Calculated properties

An O atom (bonded to 1 In, 1 Ga and 2 Zn; 3.89 Å from the defect) at interstitial H (charge +1; as a hydroxyl; nearest metals Ga at 2.3 Å, Zn at 2.3 Å, Zn at 2.7 Å, Ga at 2.8 Å and In at 3.0 Å) in reduced-density amorphous InGaZnO4 (ρ = 5.53 g cm⁻³) was studied in HSE06 on r2SCAN geometries (remark: such values missed their lab check; a learned potential made the glass), where its ¹⁷O NMR quadrupolar coupling parameter C_Q equals 2.83 MHz.
An O atom (bonded to 3 Ga; 2.89 Å from the defect) at an O vacancy (charge +2; the missing O was bonded to 2 Ga and 1 Zn; nearest metals Zn at 2.4 Å, Ga at 2.5 Å, Ga at 2.8 Å, Ga at 2.9 Å and Zn at 3.3 Å) in gallium zinc oxide (amorphous, 2 Ga per 1 Zn) was studied in LAK on r2SCAN geometries (remark: such values missed their lab check; a learned potential made the glass), where its ¹⁷O NMR quadrupolar coupling parameter C_Q equals 4.37 MHz.
Within r²SCAN, an O atom (bonded to 3 Ga; 3.10 Å from the defect) (the higher in coupling of 2 such) at interstitial H (charge -1; as H on metal; nearest metals Ga at 1.7 Å, Ga at 1.8 Å, Ga at 2.6 Å, Zn at 2.7 Å and In at 3.1 Å) in In-Ga-Zn oxide (amorphous, 1:4:1 metal atomic ratio) (remark: such values missed their lab check; a learned potential made the glass; usually not the lowest form at this charge) is found to have a ¹⁷O NMR quadrupolar coupling parameter C_Q of 6.10 MHz and an electric field gradient asymmetry parameter of 0.28.
Within HSE06 on r2SCAN geometries, an O atom (bonded to 1 In and 2 Ga; 2.76 Å from the defect) at an O vacancy (charge 0; the missing O was bonded to 1 In and 2 Ga; nearest metals Ga at 1.4 Å, In at 1.7 Å, Ga at 2.6 Å, Ga at 3.5 Å and Ga at 3.5 Å) in indium gallium oxide (amorphous, 1 In per 5 Ga) (remark: such values missed their lab check; a learned potential made the glass; includes a lasting rearrangement of the glass) is found to have a ¹⁷O NMR quadrupolar coupling parameter C_Q of 4.76 MHz.
An O atom (bonded to 3 Ga; 3.19 Å from the defect) at interstitial H (charge +1; as a hydroxyl; nearest metals Ga at 2.2 Å, Ga at 2.4 Å, Ga at 2.5 Å, In at 2.9 Å and Ga at 3.3 Å) in indium gallium oxide (amorphous, 1 In per 2 Ga) was studied in r²SCAN (remark: such values missed their lab check; a learned potential made the glass), where its ¹⁷O NMR quadrupolar coupling parameter C_Q equals 4.12 MHz and its electric field gradient asymmetry parameter equals 0.40.